Computed values

When Si on Ga's site with added H near the interface of Al2O3 on Al0.25Ga0.75N(0001) (3.4 Å into the Al0.25Ga0.75N from its (0001) gallium-face interface with Al2O3 (interface 1)) is calculated with DFT (r2SCAN) (remark: one site in one model; a metastable level in HSE06; the passivant doesn't stay bonded at the defect; the same calculation in HSE06 missed its lab check), the transition level above valence band of Al0.25Ga0.75N (+2/+1) is 2.34 eV and the transition level above valence band of Al0.25Ga0.75N (+1/0) is 1.72 eV.
We ran PBE0-D3(BJ) on r2SCAN+rVV10 geometries on the reaction Si-O + H2S → Si-SH + H-O of one molecule with one Si-O bond in organosilicate glass (SiCOH) with CH2 as a quarter of its bridges (modelled as Si32C16O48H32) (at one 1.63 Å bond picked for a low transition state, with the attacked Si bonded to 3 O and 1 C, and the leaving O to 2 Si at an angle of 138° to the bond) (remark: the same calculation in r2SCAN+rVV10 missed its lab check on reaction energies; the glass is a bond-switching model) and found that its reaction energy (from the free gas and the empty glass, negative if favourable) is 0.86 eV.
We ran collision-limit rate theory on ωB97M-V//ωB97X-D3(BJ) on the gas-phase protolysis Cu(iPr-amd) + CH3CH(CH3)OH → Cu(CH3CH(CH3)O) + HiPr-amd (HiPr-amd: N,N'-diisopropylacetamidine, iPr-amd: N,N'-diisopropylacetamidinate) (remark: this method missed its lab check on rates; no saddle was found, and the real rate may be far lower; the pair may be trapped as a complex) and found that its log10 of an upper bound on the reaction probability per collision (100 °C, high-pressure limit) is -6.8, its log10 of an upper bound on the reaction probability per collision (200 °C, high-pressure limit) is -5.3, its log10 of an upper bound on the reaction probability per collision (300 °C, high-pressure limit) is -4.4 and its log10 of an upper bound on the reaction probability per collision (400 °C, high-pressure limit) is -3.7.
When a single Ge adatom on bare α-Al2O3(0001) is calculated with transition-state theory on PBEsol with r2SCAN+rVV10's prefactor (remark: the same calculation in r2SCAN+rVV10 missed its lab check on barriers), the rate per path of hopping in the easiest direction (25 °C) is 840000 s⁻¹, the rate per path of hopping in the easiest direction (100 °C) is 1.6e+07 s⁻¹, the rate per path of hopping in the easiest direction (250 °C) is 4.7e+08 s⁻¹ and the rate per path of hopping in the easiest direction (400 °C) is 3.1e+09 s⁻¹.
When an O vacancy near the interface of SiO2 on Si(001) (model 3) (0.1 Å into the amorphous SiO2 from interface 1, total charge +1, reaction: Si-H-Si → Si-Si + H on a nearby anion) is calculated with DFT (r2SCAN) (remark: one path at one site in one model; more than one step, with one saddle converged; only H's modes are counted; not checked against measurements), the zero-point correction to the forward barrier (with hydrogen) is -0.100 eV, the zero-point correction to the forward barrier (with deuterium) is -0.070 eV, the zero-point correction to the reverse barrier (with hydrogen) is -0.181 eV, the zero-point correction to the reverse barrier (with deuterium) is -0.128 eV, the zero-point correction to the reaction energy (with hydrogen) is 0.081 eV and the zero-point correction to the reaction energy (with deuterium) is 0.058 eV.
When B in a subsurface interstitial site below the Si-terminated (011) face of RhSi in the MnP structure (lattice setting b < a < c, 1.3 × 10¹⁴ B atoms/cm², most stable site at depth ≤ 2.15 Å) is calculated with r2SCAN+rVV10 on rescaled rev-vdW-DF2 geometries (remark: the same calculation in rev-vdW-DF2 missed its lab check on pure metals; metastable, as a structure with a displaced host atom lies lower), the absorption energy (B taken from gaseous BH3 minus 3/2 H2, negative if exothermic) is -0.01 eV and the energy relative to B on the surface is 0.00 eV.
We ran r2SCAN-D4//ωB97X-D3(BJ) on the gas-phase abstraction Mo(PhMe)2 + CH3 → Mo(cyclo[C(CH2)CHCHCHCHCH])(PhMe) + CH4 (remark: the same calculation in ωB97M-V missed its lab check on transition metals' reaction enthalpies) and found that its reaction enthalpy at 298 K is -70.8 kJ/mol.
When an isolated slab with 6 metal-atom layers built from bulk P42/nmc ZrO2 in the (101) orientation (indexed using lattice constants 3.6 × 3.6 × 5.2 Å, uncoated, 1 V_O and 2 Zr-site Ga per lateral cell of 45 Å², dopants confined to the outermost cation plane) is calculated with LDA on r2SCAN+rVV10 geometries (remark: the same calculation in r2SCAN+rVV10 missed its lab check; the doped film is only metastable with the dopants in the middle), the segregation energy from the film's middle (negative if favorable) is -0.466 eV per Ga.
We ran optB88-vdW//rev-vdW-DF2 on the reaction Si2Cl6* → SiCl2SiCl3* + Cl* on Ni/Si-terminated NiSi(111) precovered with 1.9 (Cp) per nm² (surface cell area 1.54 nm²) (remark: the same calculation in rev-vdW-DF2 missed its lab check on clean surfaces' barriers; the clean surface's cell may differ in width) and found that its energy of the transition state less that on the clean surface, both relative to the gas is -0.18 eV.
We ran hybrid DFT (HSE06) on a N–C defect pair (NB–CB) in h-BN (space group P63/mmc) (at the measured lattice, charge 0, spin 1/2, about C1 symmetry, nucleus: B with 3 N at 1.45 to 1.47 Å, 2.49 Å from the atom with the most spin) (remark: in a test radical the isotropic part was over 25% off the all-electron value) and found that its isotropic ¹¹B hyperfine coupling a is 12.2 MHz and its axial ¹¹B hyperfine coupling b (A∥ = a + 2b) is 2.31 MHz.
We ran HSE06 ΔSCF on r2SCAN+rVV10 geometries on a Ti atom (bonded to 4 Cl, and to 2 O of the surface) of intact adsorbed TiCl4 on hydroxylated monoclinic ZrO2(-111), with 4.5 bridging OH per nm² (coverage 0.75 per nm²) (remark: not checked against measurements; a bond of the surface opens; less sure, as electrons probably drifted into a level that the hole pulls down; less sure for a transition metal in a compound) and found that its core-level Ti 2p3/2 binding-energy shift (relative to Ti bonded to 4 Cl in gaseous TiCl4) is -2.00 eV.
We ran DFT (r2SCAN) on Bi on Si's site next to C on Si's site in diamond cubic Si (space group Fd-3m) (in its lowest form at each charge) and found that its transition level above valence band (0/-1) is 0.72 eV, its pressure coefficient of the transition level's height above the valence band (0/-1) is -3 meV/GPa and its pressure coefficient of the transition level's depth below the conduction band (0/-1) is -15 meV/GPa.
We ran DFT (LDA) on Co at the Σ5 [001] symmetric tilt grain boundary with (310) boundary plane in fcc Ir (sitting substitutionally on Ir positions, solute excess counted as 1.07 solute atoms per nm²) (remark: the solute's site lies off the boundary plane; the functionals differ on the solute's moment) and found that its magnetic moment of the Co solute is 0.81 μB.
We ran LAK with a full core hole on r2SCAN geometries on the mean spectrum of 8 random O atoms in a-In–Ga–Zn–O with cation ratio In:Ga:Zn = 4:2:3 (undefected host, quenched structure no. 6, broadening width 1 eV, energies corrected to reproduce the experimental peak in ZnO) (remark: not checked against measurements; a learned potential made the glass) and found that its peak cross-section of the O K-edge absorption (the only peak) is 0.93 Mb.
We ran r2SCAN+rVV10//rev-vdW-DF2 on the reaction Hf(CH3O)(MeCp)2(CH3)(g) + 2 SiH2I2(g) → HfSi(s) + 2 cyclo[C(CH2)CHCHCHCH](g) + SiI4(g) + HCHO(g) + 3 H2(g) + CH4(g) (remark: this method missed its lab check, putting depositions too far uphill) and found that its electronic reaction energy is 5.60 eV, its reaction free energy with each gas at 1 bar (200 °C) is 2.07 eV, its reaction free energy with each gas at 1 bar (300 °C) is 1.44 eV and its reaction free energy with each gas at 1 bar (400 °C) is 0.82 eV.
We ran PBEsol on r2SCAN geometries on interstitial Na diffusion in NTa2 (space group P-31m) (remark: not checked against measurements) and found that its migration barrier (within the (001) plane) is 0.68 eV, its migration barrier (in all three dimensions) is 1.36 eV and its solution energy at the highest saddle (against bulk Na) is 9.42 eV.
We ran detailed balance with unit sticking on rev-vdW-DF2 on SiH3CH3 surface species on a Mo5Si3(110) slab with silicon termination (remark: this method missed its lab check on binding energies; some starts fell apart, so it may be short-lived) and found that its log10 of the desorption rate constant in s⁻¹ (200 °C) is 3.6, its log10 of the desorption rate constant in s⁻¹ (300 °C) is 5.8 and its log10 of the desorption rate constant in s⁻¹ (400 °C) is 7.4.
We ran ωB97M-V//ωB97X-D3(BJ) on the gas-phase dissociation YH(NEtMe)2⁺ (rearranged) → Y(NEtMe)2 + H⁺ (remark: not checked against measurements) and found that its dissociation energy at 0 K is 9.66 eV.
We ran ωB97X-D3(BJ) on the product complex of the gas-phase ligand exchange Rh(acac)(cod) + AlI3 → Rh(cod)I + Al(acac)I2 (singlet; acac: acetylacetonate, cod: 1,5-cyclooctadiene) and found that its entropy at 298 K and 1 bar relative to the separated reactants is -196.5 J/(mol K), its Rh-Al distance (additional bond between the two reactants) is 2.52 Å, its Rh-Al Mayer bond order (additional bond between the two reactants) is 0.46, its Rh-I distance (additional bond between the two reactants) is 2.61 Å, its Rh-I Mayer bond order (additional bond between the two reactants) is 0.80 and its total Hirshfeld charge on the first reactant's atoms is 0.25 e.
When Pca21 HfO2 with N replacing 3.12% of the anions and H replacing 3.12% of the anions (Pbcm-mediated uniform switching, O displaced through the metal planes, Hf32O60N2H2 supercell, no external stress) is calculated with r2SCAN+rVV10, the volume per cation site (at the transition state) is 32.52 Å³ and the calculated band gap (at the transition state) is 4.35 eV.
When Pd migration by the interstitial mechanism in W2C (space group P-31m) is calculated with optB86b-vdW on r2SCAN geometries (remark: not checked against measurements), the migration barrier (within the (001) plane) is 1.69 eV, the migration barrier (in all three dimensions) is 3.18 eV and the solution energy at the highest saddle (against bulk Pd) is 5.68 eV.
When Ta on Hf's site next to Zr on Hf's site in HfO2 (space group Pca21) (charge 0, spin 1/2, about C1 symmetry, nucleus: Zr with 7 O at 2.04 to 2.28 Å, part of the defect, 3.77 Å from the atom with the most spin) is calculated with hybrid DFT (HSE06) (remark: hardly checked against measurements for such a metal; the isotropic part is numerically unsure by about 3 MHz; the electron may be partly the host's own; the isotropic part lacks core polarization), the principal ⁹¹Zr hyperfine value (smallest in size) is 3.66 MHz, the principal ⁹¹Zr hyperfine value (middle in size) is 4.50 MHz and the principal ⁹¹Zr hyperfine value (largest in size) is 5.72 MHz.
We ran hybrid DFT (HSE06) on a Sc–Ca defect pair (ScAl–CaAl) in wurtzite AlN (space group P63mc) (charge 0, spin 1/2, about C1 symmetry, nucleus: Ca with 4 N at 2.18 to 2.23 Å, part of the defect, 2.23 Å from the atom with the most spin) (remark: the isotropic part lacks core polarization) and found that its principal ⁴³Ca hyperfine value (smallest in size) is -5.82 MHz, its principal ⁴³Ca hyperfine value (middle in size) is -5.92 MHz and its principal ⁴³Ca hyperfine value (largest in size) is -30.2 MHz.
We ran hybrid DFT (HSE06) on Fe_Ga + H near the interface of amorphous SiO2 on amorphous InGaZnO4 (2.6 angstroms inside the InGaZnO4 (amorphous) from interface 1) (remark: one site in one model) and found that its net spin moment (charge state +2) is 4 μB and its largest Hirshfeld spin of one atom, on Fe (charge state +2) is 3.40 μB.